## BaSrTl4O4 (space group P2/m)
r2SCAN+D4 results
remark: doubtful: it includes the strain energy of another functional's geometry
E$_{form}$: -1.62 eV/atom

## Ba$_{2}$CPNBr$_{2}$ (space group Cm)
DFT-LDA results
remark: doubtful: it includes the strain energy of another functional's geometry
E$_{form}$: -1.38 eV/atom

## Bi$_{3}$Sb$_{5}$O$_{14}$ (space group P1)
DFT (PBEsol) results
E$_{form}$: -1.31 eV/atom

## MgRh$_{4}$In$_{3}$ (space group I4/mmm)
r2SCAN+SOC results
E$_{form}$: -0.59 eV/atom

## In$_{2}$BiSe$_{3}$S (space group C2/m)
r2SCAN meta-GGA results
E$_{form}$: -0.52 eV/atom

## ThCd2 (space group P6/mmm)
r2SCAN+D3(BJ)-ATM results
E$_{form}$: -0.21 eV/atom

## hexagonal YGaO$_{3}$ (space group P6$_{3}$cm)
HSE06 hybrid DFT results
E$_{form}$: -2.86 eV/atom

## BaCa$_{2}$Zn$_{2}$Ga$_{2}$ (space group R$\bar{3}$m)
DFT (PBEsol) results
E$_{form}$: -0.35 eV/atom